Formula	System	Theory	Remark	Result
Si0.75Ge0.25(110)/SiO2 interface with Si0.75Ge0.25 pseudomorphically strained to Si	Si dangling bond (backed by three Si, a centre of the Pb family) near the interface, 0.7 Å into the Si0.75Ge0.25 from interface 2, total charge 0, reaction: Si-H + H2O → Si-OH + H2	r²SCAN+rVV10	one path at one site in one model; the bonds that change differ from those named; the reactants have a lower arrangement; not checked against measurements	energy of the initial state relative to the neutral passivated site alone and H2O in the gas 0.27 eV
Si0.5Ge0.5(001)/SiO2 interface with Si0.5Ge0.5 pseudomorphically strained to Si	Si dangling bond (backed by two Si and one Ge, a centre of the Pb family) near the interface, 0.9 Å into the Si0.5Ge0.5 from interface 1, total charge 0, reaction: Si-Cl + H2O → Si-OH + HCl	RPBE	one path at one site in one model; not checked against measurements	energy of the initial state relative to the neutral passivated site alone and H2O in the gas 0.84 eV; energy of the transition state relative to the neutral passivated site alone and H2O in the gas 1.46 eV; energy of the final state relative to the neutral passivated site alone and H2O in the gas 1.33 eV
Si DB with three O nearest neighbours near the Si(001)/SiO2 interface (model #2)	2.6 Å into the amorphous SiO2 from interface 1, total charge 0, reaction: Si-F + H2O → Si-OH + HF	r2SCAN meta-GGA	one path at one site in one model; not checked against measurements	energy of the initial state relative to the neutral passivated site alone and H2O in the gas -0.29 eV; energy of the transition state relative to the neutral passivated site alone and H2O in the gas 1.25 eV; energy of the final state relative to the neutral passivated site alone and H2O in the gas 0.44 eV
Si DB backed by three Si atoms near the Si(001)/Al2O3 interface	0.5 Å into the Si from interface 2, the lower (001) face of Si against Al2O3, total charge 0, reaction: Si-F + H2O → Si-OH + HF	RPBE	one path at one site in one model; not checked against measurements	energy of the initial state relative to the neutral passivated site alone and H2O in the gas 0.50 eV; energy of the transition state relative to the neutral passivated site alone and H2O in the gas 1.60 eV; energy of the final state relative to the neutral passivated site alone and H2O in the gas 0.76 eV
As_2O≡Ga• defect near the interface of Al2O3 on cation-ended In0.5Ga0.5As(001)	0.5 Å into the In0.5Ga0.5As from interface 2, the lower cation-terminated (001) face of In0.5Ga0.5As against Al2O3, total charge 0, reaction: Ga-Cl + H2O → Ga-OH + HCl	HISS	one path at one site in one model; not checked against measurements	energy of the initial state relative to the neutral passivated site alone and H2O in the gas 0.53 eV; energy of the transition state relative to the neutral passivated site alone and H2O in the gas 2.20 eV; energy of the final state relative to the neutral passivated site alone and H2O in the gas 2.10 eV
Si dangling bond (Ge, O, Si back bonds) near the interface in HfO2/SiO2/Si0.5Ge0.5(001) strained to match Si	0.4 Å into the Si0.5Ge0.5 from interface 4, the lower (001) face of Si0.5Ge0.5 against SiO2, total charge 0, reaction: Si-H + H2O → Si-OH + H2	r²SCAN+rVV10	one path at one site in one model; not checked against measurements	energy of the initial state relative to the neutral passivated site alone and H2O in the gas -1.58 eV; energy of the transition state relative to the neutral passivated site alone and H2O in the gas 0.83 eV
near-interface Ga dangling bond backed by three N, SiO2 on the polar faces of GaN	0.7 Å into the GaN from interface 1, the Ga face, (0001), of GaN against SiO2, total charge 0, reaction: among the atoms of Ga-F + H2O, a step that breaks Ga-F, Ga-O and Ga-O and forms Ga-O, Ga-O and Ga-F	HSE06 hybrid DFT	one path at one site in one model; not checked against measurements	energy of the initial state relative to the neutral passivated site alone and H2O in the gas 0.05 eV; energy of the final state relative to the neutral passivated site alone and H2O in the gas -1.42 eV